First-principles data

Crystal, System, Method, Remark, Result
half-monolayer (2×1) phase of O in triply coordinated sites on Mo(110), "surface Mo atom (bonded to H, O and 10 Mo, and to As of the adsorbate; 1.1 Å below the adsorbate-free surface's top heavy atom; one of 2 alike) beside reacted AsH3 (split into AsH (on Mo) and 2 × H (on Mo)), surface concentration Γ = 0.89 nm⁻²", r2SCAN ΔSCF on r2SCAN+rVV10 geometries, "its lab check passed, but had no case like this; other products may be lower", "core-level Mo 3d5/2 binding energy (from the Fermi level, calibrated to one measured line) 228.07 eV; core-level Mo 3d5/2 binding-energy shift (relative to the substrate's own line) 0.17 eV; initial-state part of the Mo 3d5/2 shift (relative to the substrate's own line) 0.24 eV; final-state (screening) part of the Mo 3d5/2 shift (relative to the substrate's own line) -0.07 eV"
"hydroxylated α-Al2O3(0001), with 15.3 bridging OH per nm²", "Mo atom (in F4Mo; bonded to 4 F, and to 3 O of the surface) of the adsorbed product of the step O-H* + O-MoF5* → (O)2MoF4* + HF (earlier: MoF6 binds at O-H and loses F as HF), coverage 0.73 per nm²", HSE06 ΔSCF on r2SCAN+rVV10 geometries, "its lab check passed, but had no case like this; its calibration, in a metal, may not carry over; the product may have lower forms; less sure, as electrons probably drifted into a level that the hole pulls down; functionals disagree widely; less sure for a transition metal in a compound", "core-level Mo 3d5/2 binding energy (from the vacuum level of the adsorbate-free surface, calibrated to one measured line) 238.86 eV"
clean surface of InGaZnO₄ in the amorphous phase, "Mo atom (bonded to 6 F, and to O of the surface) of intact adsorbed MoF6, surface concentration Γ = 0.86 nm⁻²", PBEsol ΔSCF on r2SCAN+rVV10 geometries, "its lab check passed, but had no case like this; one small patch, and a learned potential made the glass; partly dissociated, with a bond stretched by over 18%; its calibration, in a metal, may not carry over; a bond of the surface opens; less sure, as electrons probably drifted into a level that the hole pulls down; functionals disagree widely; less sure for a transition metal in a compound", "core-level Mo 3d5/2 binding energy (from the vacuum level of the adsorbate-free surface, calibrated to one measured line) 239.75 eV"
Mo(110)/amorphous SiO₂/Mo(110) with an excess of 1.8 O atoms nm⁻², mean line of the regular Mo atoms inside the electrode in a stack, PBEsol ΔSCF on r2SCAN geometries, "one small model of the interface; the stack has a lower, rebuilt form", "core-level Mo 3d5/2 binding energy (from the Fermi level, calibrated to one measured line) 228.13 eV"